First-principles data

According to HSE06 ΔSCF on r2SCAN+rVV10 geometries, an N atom (bonded to 2 H and C, and to Hf of the surface; donating an H bond to O) of intact adsorbed aniline on bare (001) surface of monoclinic HfO2 (coverage 0.95 per nm²) (remark: its lab check passed, but had no case like this; the surface is metastable, as it has a lower form) has an EB(N 1s) (adsorbate-free surface E_vac = 0, calibrated to one experimental line) of 405.83 eV.

According to PBEsol, LiIrIn2 (Fm-3m) (remark: not checked against measurements) has a SF, summed over both spins of 31.7 Å⁻², an average carrier speed at the Fermi level of 9.48 ×10⁵ m/s and a DOS at EF of 0.365 states/(eV atom).

According to DD-PBE0 on HSE06 geometries, the tin–oxygen complex (Sn_{Si}–O_{i}) in alpha-quartz SiO2 (charge +2, spin 1, about C1 symmetry, nucleus: O with 2 Si at 1.61 to 1.62 Å, 2.59 Å from the atom with the most spin) has an isotropic ¹⁷O HFCC of -0.77 MHz, an electron–nuclear dipolar coupling constant T for ¹⁷O (A∥ = A_iso + 2T) of -0.96 MHz, a ¹⁷O quadrupole coupling constant of -5.57 MHz and a local spin population from Voronoi analysis of 0.006 electrons.

According to r2SCAN on r2SCAN+rVV10 geometries, a C atom (bonded to 3 H and S) of intact adsorbed MeSH on (110) surface of molybdenum with a 2×1 superstructure of oxygen in threefold hollows at half-monolayer coverage (coverage 0.89 per nm²) (remark: at best metastable, as a reacted form is lower) has a Bader atomic charge q(C) in the electronic ground state of -0.14 e, a Bader charge of C with the core hole (hole charge included) of -1.13 e and an adsorbate's uptake of Bader electrons in response to core ionisation (overstates the charge transfer) of 0.56.

According to r2SCAN, an In atom (neighbours O at 2.09, 2.11, 2.13, 2.15 and 2.25 Å; nearest metal Ga at 2.97 Å; 2.03 Å from the defect) at an O vacancy (charge +1; the missing O was bonded to 2 In and 1 Ga; nearest metals Ga at 1.8 Å, In at 2.0 Å, In at 2.5 Å, Ga at 3.5 Å and In at 3.5 Å) in amorphous InGaZnO4 (cooled at 270 K/ps) (remark: not checked against measurements; a learned potential made the glass; this method's Ga and In couplings were 30 to 70% too small in two measured radicals; the isotropic part lacks core polarization; this form is never the stable one in HSE06) has an A_iso(¹¹⁵In) of 384 MHz, a weakest principal hyperfine coupling to the indium-115 nucleus of 361 MHz, a ¹¹⁵In hyperfine interaction along the principal axis of second-strongest coupling of 363 MHz and a ¹¹⁵In A-tensor principal value (largest by absolute value) of 429 MHz.

According to rev-vdW-DF2, Ta(CH3C(CH2)CH3)(CH3)3Cl adsorbed on Al3Ta(110) terminated by a layer of Al atoms has a maximum C-C bond length within the adsorbate of 1.56 Å and an adsorbate Ta–Cl bond length of 2.61 Å.

According to CCSD(T)//PBE0-D3(BJ), the gas-phase reaction AsF3 + H2O → AsF2(OH) + HF (remark: not checked against measurements) has a reaction enthalpy at 298 K of 13.4 kJ mol⁻¹.

According to r2SCAN+rVV10, a free-standing Hf0.5Zr0.5O2 slab (parent phase: polar orthorhombic Pca21, orientation: (100), cation layers: 5) (polar axis c, Hf and Zr in alternate planes, bare) (remark: this method missed its lab check) has a bulk-referenced out-of-plane strain between cation planes 1 and 2 (labeled from the face with positive bound polarization charge) of 1.2 %, a bulk-referenced out-of-plane strain between cation planes 2 and 3 (labeled from the face with positive bound polarization charge) of 1.1 %, a bulk-referenced out-of-plane strain between cation planes 3 and 4 (labeled from the face with positive bound polarization charge) of 1.2 % and a bulk-referenced out-of-plane strain between cation planes 4 and 5 (labeled from the face with positive bound polarization charge) of 1.6 %.

According to r2SCAN+rVV10, the reaction [C5H4N]* + Hf(NMe2)4 → NMe2* + [C5H4N]Hf(NMe2)3* (Hf(NMe2)4 = tetrakis(dimethylamido)hafnium) at a full inhibitor layer of pyridine (bound by pyridine → C5H4N* + ½ H2; 4.7 per nm²) on clean tungsten (110) surface (1.48 nm² cell) (remark: not checked against measurements; from a constrained structure, not a true saddle) has a transition-state level, with the zero of energy at the separated reactants of 3.49 eV and an activation barrier from the adsorbed state of 4.17 eV.

According to scalar-relativistic LDA, a two-atom system of uncharged Co and In in free space (lowest electronic state found, classical scattering by the repulsive part of the potential, by centre-of-mass energy) (remark: not checked against measurements) has a momentum-transport cross section for collisions at 100 eV of 4.27 Å², a momentum-transport cross section for collisions at 300 eV of 2.69 Å², a momentum-transport cross section for collisions at 1000 eV of 1.44 Å² and a momentum-transport cross section for collisions at 3000 eV of 0.779 Å².

According to PBEsol, CoSi2 (Fm-3m) (fluorite-type structure, in biaxial tension in (110), equal strains in the plane, free along its normal) (remark: past the first instability in r2SCAN) has an average biaxial true stress at 6% equibiaxial strain of 10.6 GPa, an average biaxial true stress at 8% equibiaxial strain of 12.5 GPa, an average biaxial true stress at 10% equibiaxial strain of 16.0 GPa, an average biaxial true stress at 12% equibiaxial strain of 18.5 GPa, an average biaxial true stress at 12.5% equibiaxial strain of 18.5 GPa and an average biaxial true stress at 13% equibiaxial strain of 17.4 GPa.

According to PBEsol, Si at the (21-31) twin boundary in hcp Ru (one solute atom per 0.93 nm²) (remark: only its sign in r2SCAN was checked against measurements) has a solute-induced change in the work of separation per solute atom in the Rice-Wang model, solute staying where cleavage leaves it (negative = embrittling) of -0.10 eV.

According to PBEsol + a wind-force scattering model, the jump of one matrix silicon atom into an adjacent vacant silicon site in RhSi (P213) (2.9 Å jump with fractional vector 0.18, 0.32, 0.5) (remark: the same calculation in r2SCAN missed its lab check; the scattering model may not suit this case; may be far off, as the crystal has few carriers; its sign is often wrong in transition metals) has an electromigration wind-force coefficient K, Z*_wind × ρ, with j parallel to the jump vector (negative = force in the direction of electron flow) of 61 μΩ-cm.

At the PBEsol + Boltzmann transport with a constant mean free path level, YNi2P2 (I4/mmm) (r2SCAN structure) (remark: the same calculation in r2SCAN missed its lab check) shows an apparent carrier conc. n_Hall at 295 K (from magnitude of avg. RH) of 2.16 ×10²² cm⁻³ and a Hall mobility per nanometre of carrier mean free path (T = 295 K) of 1.91 cm²/(V s).

According to RPBE, a single Cu adatom on 1.5% biaxially tensile-strained Co(0001) has a nearest-neighbor Co distance at the lowest-energy site of 2.44 Å, an adatom height at the lowest-energy site, relative to the outermost atom of the clean surface of 1.93 Å, a Bader charge at the lowest-energy site of -0.02 e, a magnitude of the Hirshfeld atomic spin population N↑ − N↓ of the adatom at the minimum-energy site of 0.09 μ_B and an energy in the hcp hollow less that in the fcc hollow of -0.023 eV.

According to ωB97M-V/SMD//B3LYP-D4 with no outer waters, [Ru(C4H4O6)(H2O)3] in water (octahedral, singlet, ligand bound by 1 alcohol OH and 2 carboxyl O, protonated at alcohol O and coordinated alcohol O; ligand, in any protonation state: L-tartrate) has an IAO-derived charge on the ruthenium atom of 0.89 e, an intrinsic atomic orbital charge on the L-tartrate ligand of -1.37 e, a ⟨q_IAO⟩ of the H₂O ligands of 0.16 e and a most positive IAO partial charge among the hydrogen atoms of 0.434 e.

At the r2SCAN + Kubo-Greenwood on PBEsol geometries level, randomly distributed Ni vacancies in NiSi2 (Fm-3m) (5.8 per 100 lattice sites, or 17% of the Ni sites, atoms at rest, averaged over directions) (remark: not checked against measurements) shows a residual resistivity ρ0 of 48.5 μΩ-cm and a specific residual resistivity of the defects ρ0/c of 8.4 μΩ cm per % of sites.

At the PBE0-D3(BJ) level, gaseous MoCl5(SMe) shows a shortest center-to-ligand Mo-Cl distance of 2.277 Å, a longest Mo-Cl bond length, centre to ligand of 2.314 Å, a Mo-S bond length (central atom to ligand) of 2.332 Å, an IAO atomic charge at the Mo center of 1.18 e and a Bader charge of the central Mo atom of 2.17 e.

At the CCSD(T)//ωB97X-D3(BJ) level, the reaction GeH2(CO)(g) + e⁻ → GeH(CO)(g) + H⁻(g) (remark: not checked against measurements) shows a 0 K thermochemical limit for the reaction of 2.07 eV.

At the RPBE//rev-vdW-DF2 level, the reaction Ti(CH3)* + H* → Ti* + CH4* on N/Ti-terminated TiN(100) (remark: this method puts whole depositions too far uphill) shows a reaction energy for separately adsorbed reactants and products of -0.23 eV.

At the PBEsol ΔSCF on r2SCAN+rVV10 geometries level, a surface Ni atom (bonded to 4 Si, and to Cl and W of the adsorbate; 0.3 Å above the adsorbate-free surface's top heavy atom) beside intact adsorbed WOCl4 on bare NiSi(010), in the setting Pnma, whose b is the shortest axis (coverage 0.89 per nm²) (remark: its lab check passed, but had no case like this; the thin slab distorts; the surface is metastable, as it has a lower form; at best metastable, as a reacted form is lower) shows an EB(Ni 2p3/2) − EB(substrate Ni 2p3/2) of -0.69 eV.

At the HSE06 + Boltzmann transport with a constant mean free path level, YIr2Si2 (I4/mmm) (r2SCAN structure) (remark: the same calculation in r2SCAN missed its lab check) shows an apparent carrier conc. n_Hall at 295 K (from magnitude of avg. RH) of 2.13 ×10²² cm⁻³ and a Hall mobility per nanometre of carrier mean free path (T = 295 K) of 1.63 cm²/(V s).

According to CCSD(T)//ωB97X-D3(BJ), gaseous C6H5Br (name: bromobenzene) (remark: not checked against measurements) has an AEA of 0.06 eV.

According to r2SCAN+rVV10, the reaction C11H19O2* + H2O → Hthd + OH* at a full inhibitor layer of 2,2,6,6-tetramethyl-3,5-heptanedione (enol) (bound by Hthd → C11H19O2* + ½ H2; 1.3 per nm²) on bare Cu(111) (1.48 nm² cell) (remark: this method missed its lab check on layers' densities and losses) has a transition-state level, with the zero of energy at the separated reactants of -0.28 eV, a reaction energy before product desorption, relative to the separated reactants of -0.29 eV, a reaction energy between isolated reactants and isolated products of 0.67 eV and a gaseous product desorption energy of 0.96 eV.

According to LAK on r2SCAN geometries, a Zn atom (bonded to 5 O; 2.65 Å from the defect) at an O vacancy holding one H (charge +1; as H on metal; the missing O was bonded to 1 Ga and 2 Zn; nearest metals Ga at 1.8 Å, Zn at 1.9 Å, Zn at 2.3 Å, Zn at 2.6 Å and Ga at 3.3 Å) in amorphous In-Ga-Zn oxide (In:Ga:Zn = 1:3:6) (remark: such values missed their lab check; a learned potential made the glass) has a C_Q(⁶⁷Zn) of 24.2 MHz.

At the r2SCAN+rVV10 level, the reaction Si-Si + NH3 → Si-NH2 + H-Si of one molecule with one Si-Si bond in amorphous SiOₓ with x = 1.5 (modelled as Si44O66) (at one 2.36 Å bond picked for a low product, with the attacked Si bonded to 2 O and 2 Si, and the leaving Si to 2 O and 2 Si at angles of 97°, 115° and 117° to the bond, in the product) (remark: the glass is a bond-switching model) shows an attacked-Si Bader charge of 2.40 e, a Bader charge on the leaving Si atom of 2.04 e, an AIM charge on the nitrogen atom from the reactant molecule of -1.64 e and a transferred-H Bader charge of -0.68 e.

According to LAK on r2SCAN geometries, an In atom (bonded to 5 O; 3.99 Å from the defect) at an O vacancy holding one H (charge +1; as H on metal; the missing O was bonded to 2 In, 1 Ga and 1 Zn; nearest metals In at 2.0 Å, In at 2.2 Å, Zn at 2.5 Å, Ga at 2.8 Å and Zn at 3.6 Å) in a-In–Ga–Zn–O with cation ratio In:Ga:Zn = 5:1:3 (remark: such values missed their lab check, which had only other elements; a learned potential made the glass; the structure isn't a minimum in HSE06) has an indium-115 quadrupolar coupling C_Q of -137 MHz.

According to LDA, antipolar Pbca-ZrO2 with 6.25% of the host cations replaced by silicon (clamped to the polar phase's (111) plane at 0% biaxial strain, in its own lowest orientation, one quasi-random Zr30Si2O64 cell) (remark: not checked against measurements) has a shortest cell edge in the pseudocubic setting of 4.989 Å, an intermediate pseudocubic lattice parameter of 5.017 Å and a length of the longest pseudocubic cell edge of 5.187 Å.

According to r2SCAN on r2SCAN+rVV10 geometries, reacted acetylacetone (enol) (split into C5H7O (on Si) and OH (on Si)) on adsorbate-free Si(100) with buckled Si-Si dimers in a p(2×2) arrangement (coverage 0.85 per nm²) (remark: other products may be lower) has an adsorbate-induced VL shift vs. the surface before adsorption of -1.14 eV.

According to ωB97X-D3(BJ), gaseous NH (name: imidogen) has a N–H interatomic distance of 1.041 Å.

At the ωB97M-V/SMD//B3LYP-D4 level, the aqueous cleavage of the Si-H bond of Si(OH)-H on an edge of a ten-atom cage cut from silicon and capped with H, as on a (100) face (a cluster model of silicon) by HF2⁻ (3 further explicit waters, etchant at 1 mol/L, associative path) (remark: this method missed its lab check) shows a Gibbs free energy barrier at 25 °C (largest rise from the reactants or any preceding minimum) of 75.6 kJ mol⁻¹, a log10 of the per-bond transition state theory rate in s⁻¹ at 25 °C in 1 M etchant of -0.5 and a log_10 of the per-bond second-order Eyring rate constant (M⁻¹ s⁻¹) at 25 °C in the dilute limit of -0.5.

According to transition-state theory on ωB97M-V//PBE0-D3(BJ), the gas-phase reaction IrHCl2 → IrCl + HCl (remark: not checked against measurements; the saddle lies below the separated products; spin-orbit coupling is treated only roughly) has a log10 of the high-pressure-limit unimolecular rate constant k∞ in s⁻¹ at 200 °C of -8.1, a log10 of the high-pressure-limit unimolecular rate constant k∞ in s⁻¹ at 300 °C of -3.9 and a log10 of the high-pressure-limit unimolecular rate constant k∞ in s⁻¹ at 400 °C of -0.9.